r2SCAN+rVV10 gives a Pca2_1 Hf0.5Zr0.5O2 (001) slab in vacuum (6 cation layers) (3 OH⁻ attached to the positive polar surface and 3 H⁺ to the negative one per 53 Å², 1×2 in-plane supercell, polar c axis, Hf planes alternating with Zr planes) (remark: not checked against measurements; includes the effect of the field from its faces' net charge) an excess stress per surface in the direction of the 5.04 Å cell edge (positive values tensile) of 1.58 N/m, an excess in-plane normal force per unit width per face perpendicular to the 5.04 Å cell edge (positive in tension) of 0.78 N/m and an excess shear stress per face along the 5.04 Å cell edge (absolute value) of 1.41 N/m.

r2SCAN+rVV10 gives a substrate-free HfO2 film 4 cation layers thick, cut parallel to the (112) plane of the tetragonal P42/nmc crystal (Miller indices referred to a 3.6 × 3.6 × 5.2 Å cell, clean surface) (remark: not checked against measurements; the film left that phase as it relaxed, and what it became depends on the search) an excess stress per surface in the direction of the 5.04 Å cell edge (positive values tensile) of -6.96 N/m, an excess in-plane normal force per unit width per face perpendicular to the 5.04 Å cell edge (positive in tension) of 8.79 N/m and an excess shear stress per face along the 5.04 Å cell edge (absolute value) of 0.02 N/m.